First-principles data

H$_{3}$PO$_{4}$-assisted hydrolysis of the Si–O bond in the SiO$_{2}$ cluster model Si(OH)$_{3}$-OSiF$_{3}$ in aqueous solution, 3 extra explicit H2O, [etchant] = 1 M, associative pathway | LC-ωPBE-D3(BJ)/SMD//B3LYP-D4 (remark: this method missed its lab check; the change with temperature is unreliable) | log10 of the pseudo-first-order Eyring rate constant per bond in s⁻¹ at 80 °C and 1 mol/L etchant: -1.0 | log10 of the pseudo-first-order Eyring rate constant per bond in s⁻¹ at 160 °C and 1 mol/L etchant: -0.6
aqueous cleavage of the Si-O bond of Si(OH)2-O in the ring Si(OH)2O(SiH2O)4 (a cluster model of SiO2) by acid hydrolysis with H3O⁺, 3 extra explicit H2O, [etchant] = 1 M, associative pathway | LC-ωPBE-D3(BJ)/SMD//B3LYP-D4 (remark: this method missed its lab check; the change with temperature is unreliable; probably too high, as the hydronium must stay beside the bond) | log10 of the pseudo-first-order Eyring rate constant per bond in s⁻¹ at 80 °C and 1 mol/L etchant: -1.4 | log10 of the pseudo-first-order Eyring rate constant per bond in s⁻¹ at 160 °C and 1 mol/L etchant: -0.8
the aqueous oxidation of the Si-H bond of Si(SiH3)2(OH)-H (a cluster model of silicon) by HO2⁻, 3 further explicit waters, etchant at 1 mol/L, multistep oxidation | r²SCAN-D4/SMD//B3LYP-D4 (remark: this method missed its lab check; the change with temperature is unreliable) | log10 of the pseudo-first-order Eyring rate constant per bond in s⁻¹ at 80 °C and 1 mol/L etchant: 8.0
rupture by the aqueous HF$_{2}$⁻ anion of the silicon-silicon bond in the Si(OSiH$_{3}$)$_{3}$-SiH$_{3}$ cluster used to model silicon covered by its native oxide, 3 extra explicit H2O, [etchant] = 1 M, associative pathway | ωB97M-V/C-PCM//B3LYP-D4 (remark: this method missed its lab check; the change with temperature is unreliable; B3LYP-D4 and ωB97M-V disagree, so the saddle may be misplaced) | log10 of the pseudo-first-order Eyring rate constant per bond in s⁻¹ at 80 °C and 1 mol/L etchant: -1.0
Si–O bond-breaking step in the wet etching of SiO$_{2}$ (modeled by the Si(OH)$_{2}$F-OSiH$_{3}$ cluster) by aqueous HF with HCl, associative mechanism, 3 additional explicit waters, preformed etchant complex at 1 mol/L | ωB97M-V/C-PCM//B3LYP-D4 (remark: this method missed its lab check; the change with temperature is unreliable) | log10(k$_{Eyring}$/s⁻¹) per bond at 80 °C with 1 mol/L pre-associated etchant: 3.7
the aqueous cleavage of the Si-H bond of Si(SiH3)(CH3)(OH)-H (a cluster model of silicon with carbon) by HF2⁻, 3 further explicit waters, etchant at 1 mol/L, associative path | ωB97M-V/C-PCM//B3LYP-D4 (remark: this method missed its lab check; the change with temperature is unreliable) | log10 of the pseudo-first-order Eyring rate constant per bond in s⁻¹ at 80 °C and 1 mol/L etchant: 1.8
aqueous-phase scission of the gallium–oxygen bond in Ga(OH)F(H$_{2}$O)-OGa(OH)$_{2}$(H$_{2}$O) (a molecular model for Ga$_{2}$O$_{3}$) by the F⁻ ion, explicit solvation by 3 further H2O, 1 mol dm⁻³ etchant, mechanism in which the metal first coordinates the new ligand | ωB97M-V/C-PCM//B3LYP-D4 (remark: this method missed its lab check; the change with temperature is unreliable; the metal has fewer neighbors than in many solids, so may react far more easily than its film; the metal may hold too few waters; ωB97M-V's barriers on metals are below measured ones; forms with a further bridge, which can be much lower, were left out) | log10 of the pseudo-first-order Eyring rate constant per bond in s⁻¹ at 80 °C and 1 mol/L etchant: 9.9
aqueous cleavage of the Si-H bond of Si(OSiH3)(SiH3)(OH)-H (a cluster model of silicon with oxygen) by HF, 3 extra explicit H2O, [etchant] = 1 M, associative pathway | PBE0-D3(BJ)/SMD//B3LYP-D4 (remark: this method missed its lab check; the change with temperature is unreliable) | log10 of the pseudo-first-order Eyring rate constant per bond in s⁻¹ at 80 °C and 1 mol/L etchant: 1.7
aqueous cleavage of the Sn-O bond of Sn(OH)3-OZn(OH)(H2O)2 (a cluster model of an oxide of In, Ga, Zn or Sn, such as IGZO or ITO) by HF2⁻, explicit solvation by 3 further H2O, 1 mol dm⁻³ etchant, mechanism in which the metal first coordinates the new ligand | ωB97M-V/C-PCM//B3LYP-D4 (remark: this method missed its lab check; the change with temperature is unreliable; the metal has fewer neighbors than in many solids, so may react far more easily than its film; the metal may hold too few waters; ωB97M-V's barriers on metals are below measured ones; forms with a further bridge, which can be much lower, were left out) | log10 of the pseudo-first-order Eyring rate constant per bond in s⁻¹ at 80 °C and 1 mol/L etchant: 0.4
the aqueous cleavage of the Si-H bond of Si(SiH3)F2-H (a cluster model of silicon) by F⁻, 3 further explicit waters, etchant at 1 mol/L, associative path | r²SCAN-D4/SMD//B3LYP-D4 (remark: this method missed its lab check; the change with temperature is unreliable) | log10 of the pseudo-first-order Eyring rate constant per bond in s⁻¹ at 80 °C and 1 mol/L etchant: -0.2
the aqueous cleavage of the Si-H bond of SiH(SiH3)2-H (a cluster model of silicon) by HF2⁻, 6 further explicit waters, etchant at 1 mol/L, associative path | ωB97M-V/C-PCM//B3LYP-D4 (remark: this method missed its lab check; the change with temperature is unreliable) | log10 of the pseudo-first-order Eyring rate constant per bond in s⁻¹ at 80 °C and 1 mol/L etchant: -1.2
HF$_{2}$⁻-mediated Si–Ge bond scission in the SiGe model cluster SiH$_{2}$(OH)-Ge(SiH$_{3}$)$_{3}$ in water, 3 extra explicit H2O, [etchant] = 1 M, associative pathway | PBE0-D3(BJ)/SMD//B3LYP-D4 (remark: this method missed its lab check; the change with temperature is unreliable; rough, as its top isn't a saddle; ωB97M-V's barriers for Ge and SiGe are far above those from measured etch rates) | log10 of the pseudo-first-order Eyring rate constant per bond in s⁻¹ at 80 °C and 1 mol/L etchant: 1.5
the aqueous cleavage of the Ge-H bond of GeH(SiH3)F-H (a cluster model of SiGe) by HF, 3 further explicit waters, etchant at 1 mol/L, associative path | DLPNO-CCSD(T)/CBS//B3LYP-D4 plus ωB97M-V/SMD solvation (remark: this method missed its lab check; the change with temperature is unreliable; ωB97M-V's barriers for Ge and SiGe are far above those from measured etch rates) | log10 of the pseudo-first-order Eyring rate constant per bond in s⁻¹ at 80 °C and 1 mol/L etchant: -10.1
the aqueous cleavage of the Si-O bond of Si(OSiH3)2Cl-OSiH3 (a cluster model of SiO2) by HF with H3O⁺, 3 further explicit waters, etchant at 1 mol/L, its parts already together, associative path | ωB97M-V/C-PCM//B3LYP-D4 (remark: this method missed its lab check; the change with temperature is unreliable) | log10(k$_{Eyring}$/s⁻¹) per bond at 80 °C with 1 mol/L pre-associated etchant: -1.7
splitting of SiF$_{3}$–CH$_{3}$ (a cluster mimicking low-k organosilica) at the Si–C bond by NH$_{2}$O⁻ under aqueous conditions, 3 extra explicit H2O, [etchant] = 1 M, associative pathway | LC-ωPBE-D3(BJ)/SMD//B3LYP-D4 (remark: this method missed its lab check; the change with temperature is unreliable) | log10 of the pseudo-first-order Eyring rate constant per bond in s⁻¹ at 80 °C and 1 mol/L etchant: -6.2
Si–O bond cleavage by aqueous HF$_{2}$⁻ at SiF$_{2}$-O in the SiF$_{2}$O(SiH$_{2}$O)$_{2}$ ring (a cluster model of strained SiO$_{2}$), 3 extra explicit H2O, [etchant] = 1 M, associative pathway | LC-ωPBE-D3(BJ)/SMD//B3LYP-D4 (remark: this method missed its lab check; the change with temperature is unreliable) | log10 of the pseudo-first-order Eyring rate constant per bond in s⁻¹ at 80 °C and 1 mol/L etchant: 7.7
the aqueous cleavage of the Si-Ge bond of SiH(GeH3)F-GeH3 (a cluster model of SiGe) by OH⁻, 3 further explicit waters, etchant at 1 mol/L, associative path | r²SCAN-D4/SMD//B3LYP-D4 (remark: this method missed its lab check; the change with temperature is unreliable; rough, as its top isn't a saddle; ωB97M-V's barriers for Ge and SiGe are far above those from measured etch rates) | log10 of the pseudo-first-order Eyring rate constant per bond in s⁻¹ at 80 °C and 1 mol/L etchant: 6.0
the aqueous cleavage of the Al-O bond of Al(OH)2(H2O)-OSi(OH)3 (a cluster model of a silicate of Al) by F⁻, 3 further explicit waters, etchant at 1 mol/L, a path on which the metal first binds the new group | r²SCAN-D4/SMD//B3LYP-D4 (remark: this method missed its lab check; the change with temperature is unreliable; the metal has fewer neighbors than in many solids, so may react far more easily than its film; the metal may hold too few waters; ωB97M-V's barriers on metals are below measured ones; forms with a further bridge, which can be much lower, were left out) | log10 of the pseudo-first-order Eyring rate constant per bond in s⁻¹ at 80 °C and 1 mol/L etchant: 4.6
Si–Si bond cleavage by water in the Si cluster model SiF$_{3}$-SiH$_{3}$ in the aqueous phase, 3 additional explicit water molecules, pure water, associative mechanism | PBE0-D3(BJ)/SMD//B3LYP-D4 (remark: this method missed its lab check; the change with temperature is unreliable) | log10 of the reaction rate per bond in 1/s from the Eyring equation for pure water at 80 °C: -2.7 | log10 of the reaction rate per bond in 1/s from the Eyring equation for pure water at 160 °C: -1.3
H$_{2}$SO$_{4}$-assisted Si(NH$_{2}$)$_{3}$-N(SiH$_{3}$)$_{2}$ + H2O reaction (aqueous Si–N cleavage, silicon nitride cluster model), associative mechanism, 3 additional explicit waters, preformed etchant complex at 1 mol/L | LC-ωPBE-D3(BJ)/SMD//B3LYP-D4 (remark: this method missed its lab check; the change with temperature is unreliable; probably overstates the barrier, as another protonated group would leave first; ωB97M-V's Si-N barriers are far below those from measured etch rates) | log10(k$_{Eyring}$/s⁻¹) per bond at 80 °C with 1 mol/L pre-associated etchant: -0.9 | log10(k$_{Eyring}$/s⁻¹) per bond at 160 °C with 1 mol/L pre-associated etchant: 1.6
aqueous Si(SiH$_{3}$)$_{3}$–F + H$_{3}$O⁺ acid hydrolysis reaction (Si–F cleavage, cluster model of Si following a halogen etch), 1 further explicit water, etchant at 1 mol/L, direct path with no adduct | ωB97M-V/C-PCM//B3LYP-D4 (remark: this method missed its lab check; the change with temperature is unreliable; rough, as its top isn't a saddle; with so few waters the separated reactants lie too high, so the etchant seems too reactive) | log10 of the pseudo-first-order Eyring rate constant per bond in s⁻¹ at 80 °C and 1 mol/L etchant: -3.3 | log10 of the pseudo-first-order Eyring rate constant per bond in s⁻¹ at 160 °C and 1 mol/L etchant: -1.6
aqueous cleavage of the B-O bond of [B(OH)F2-OSiH3]⁻ (a cluster model of borosilicate glass) by acid hydrolysis with H3O⁺, 3 additional explicit water molecules, 1 M etchant, dissociative pathway | DLPNO-CCSD(T)/CBS//B3LYP-D4 plus ωB97M-V/SMD solvation (remark: this method missed its lab check; the change with temperature is unreliable; rough, as its top isn't a saddle) | log10 of the pseudo-first-order Eyring rate constant per bond in s⁻¹ at 80 °C and 1 mol/L etchant: 3.9 | log10 of the pseudo-first-order Eyring rate constant per bond in s⁻¹ at 160 °C and 1 mol/L etchant: 3.9
Ti–N bond cleavage in Ti(OH)$_{3}$-NHTi(OH)$_{3}$ (a cluster model of the oxidized titanium nitride surface) by Cl⁻ in aqueous solution, explicit solvation by 3 further H2O, 1 mol dm⁻³ etchant, mechanism in which the metal first coordinates the new ligand | ωB97M-V/C-PCM//B3LYP-D4 (remark: this method missed its lab check; the change with temperature is unreliable; a lower path may exist; the metal has fewer neighbors than in many solids, so may react far more easily than its film; the metal may hold too few waters; ωB97M-V's barriers on metals are below measured ones; forms with a further bridge, which can be much lower, were left out) | log10 of the pseudo-first-order Eyring rate constant per bond in s⁻¹ at 80 °C and 1 mol/L etchant: -4.4
the aqueous cleavage of the Si-N bond of Si(NHSiH3)2F-NHSiH3 (a cluster model of silicon nitride) by H2O2 (keeping its O-O bond), 3 further explicit waters, etchant at 1 mol/L, associative path | PBE0-D3(BJ)/SMD//B3LYP-D4 (remark: this method missed its lab check; the change with temperature is unreliable; ωB97M-V's Si-N barriers are far below those from measured etch rates) | log10 of the pseudo-first-order Eyring rate constant per bond in s⁻¹ at 80 °C and 1 mol/L etchant: 1.2
aqueous-phase scission of the tantalum–oxygen bond in TaO(OH)$_{2}$-OTaO(OH)$_{2}$ (a molecular model for Ta$_{2}$O$_{5}$) by the F⁻ ion, explicit solvation by 3 further H2O, 1 mol dm⁻³ etchant, mechanism in which the metal first coordinates the new ligand | r²SCAN-D4/SMD//B3LYP-D4 (remark: this method missed its lab check; the change with temperature is unreliable; the metal has fewer neighbors than in many solids, so may react far more easily than its film; the metal may hold too few waters; ωB97M-V's barriers on metals are below measured ones; forms with a further bridge, which can be much lower, were left out) | log10 of the pseudo-first-order Eyring rate constant per bond in s⁻¹ at 80 °C and 1 mol/L etchant: 4.3
Si-O scission by OH⁻(aq) in Si(OH)$_{3}$-OTi(OH)$_{3}$ (Ti silicate cluster), 3 extra explicit H2O, [etchant] = 1 M, associative pathway | r²SCAN-D4/SMD//B3LYP-D4 (remark: this method missed its lab check; the change with temperature is unreliable; the metal has fewer neighbors than in many solids, so may react far more easily than its film; the metal may hold too few waters; forms with a further bridge, which can be much lower, were left out) | log10 of the pseudo-first-order Eyring rate constant per bond in s⁻¹ at 80 °C and 1 mol/L etchant: 1.9
Si–Ge bond cleavage in SiH$_{3}$-GeH$_{3}$ (a cluster model of SiGe) by HF in aqueous solution, 3 extra explicit H2O, [etchant] = 1 M, associative pathway | r²SCAN-D4/SMD//B3LYP-D4 (remark: this method missed its lab check; the change with temperature is unreliable; ωB97M-V's barriers for Ge and SiGe are far above those from measured etch rates) | log10 of the pseudo-first-order Eyring rate constant per bond in s⁻¹ at 80 °C and 1 mol/L etchant: -0.4
the aqueous cleavage of the Si-O bond of Si(OH)3-OSiH3 (a cluster model of SiO2) by HF, 2 further explicit waters, etchant at 1 mol/L, associative path | DLPNO-CCSD(T)/CBS//B3LYP-D4 plus ωB97M-V/SMD solvation (remark: this method missed its lab check; the change with temperature is unreliable) | log10 of the pseudo-first-order Eyring rate constant per bond in s⁻¹ at 80 °C and 1 mol/L etchant: 0.5
solution-phase Si-Si bond oxidation of Si(SiH$_{3}$)$_{2}$F-SiH$_{3}$ (Si cluster model, oxidizer: H$_{2}$O$_{2}$, solvent: water), 3 extra explicit H2O, [etchant] = 1 M, multistep oxidation pathway | ωB97M-V/C-PCM//B3LYP-D4 (remark: this method missed its lab check; the change with temperature is unreliable) | log10 of the pseudo-first-order Eyring rate constant per bond in s⁻¹ at 80 °C and 1 mol/L etchant: -1.2
the aqueous cleavage of the Ge-O bond of Ge(OH)3-OGeH3 (a cluster model of GeO2) by HF2⁻, 3 further explicit waters, etchant at 1 mol/L, associative path | PBE0-D3(BJ)/SMD//B3LYP-D4 (remark: this method missed its lab check; the change with temperature is unreliable) | log10 of the pseudo-first-order Eyring rate constant per bond in s⁻¹ at 80 °C and 1 mol/L etchant: 4.9
aqueous hydrolysis of the Si-N bond of Si(NHSiH$_{3}$)$_{2}$(OH)-NHSiH$_{3}$ (Si3N4 cluster model) assisted by F⁻, 3 extra explicit H2O, [etchant] = 1 M, associative pathway | LC-ωPBE-D3(BJ)/SMD//B3LYP-D4 (remark: this method missed its lab check; the change with temperature is unreliable; ωB97M-V's Si-N barriers are far below those from measured etch rates) | log10 of the pseudo-first-order Eyring rate constant per bond in s⁻¹ at 80 °C and 1 mol/L etchant: -2.1
the aqueous cleavage of the Si-N bond of Si(OH)3-NHSiH3 (a cluster model of silicon nitride) by NH3, 3 further explicit waters, etchant at 1 mol/L, associative path | LC-ωPBE-D3(BJ)/SMD//B3LYP-D4 (remark: this method missed its lab check; the change with temperature is unreliable; ωB97M-V's Si-N barriers are far below those from measured etch rates) | log10 of the pseudo-first-order Eyring rate constant per bond in s⁻¹ at 80 °C and 1 mol/L etchant: -1.5